Computed values

| Crystal | Space group | System | Method | Remark | Result |
|---|---|---|---|---|---|
| orthorhombic ZnSn₂O₅ | Cmcm, orthorhombic | Al at the Sn position (AlSn) | r2SCAN with HSE06 band edges | - | (0/-1) defect level above the top of the valence band 1.08 eV; (0/-1) defect level below the bottom of the conduction band 1.66 eV |
| tetragonal KNa₂O(OH) | I4mm, tetragonal | K vacancy defect (VK) | DD-RSH-CAM | further charges may be stable | (0/-1) defect level above the top of the valence band 2.51 eV; (0/-1) defect level below the bottom of the conduction band 3.63 eV |
| WO3 | P21/c | interstitial Fe | r2SCAN with HSE06 band edges | further charges may be stable | (+4/+3) defect level above the top of the valence band 0.88 eV; (+4/+3) defect level below the bottom of the conduction band 2.20 eV; (+3/+2) defect level above the top of the valence band 2.52 eV; (+3/+2) defect level below the bottom of the conduction band 0.57 eV; (+2/+1) defect level above the top of the valence band 2.77 eV; (+2/+1) defect level below the bottom of the conduction band 0.32 eV |
| aragonite-type SrCO₃ | - | O vacancy defect (VO), 8d site (0.09, 0.03, 0.82) | DD-RSH-CAM | - | (+2/+1) defect level above the top of the valence band 3.49 eV; (+2/+1) defect level below the bottom of the conduction band 5.93 eV; (+1/0) defect level above the top of the valence band 4.51 eV; (+1/0) defect level below the bottom of the conduction band 4.91 eV; (0/-1) defect level above the top of the valence band 7.67 eV; (0/-1) defect level below the bottom of the conduction band 1.76 eV |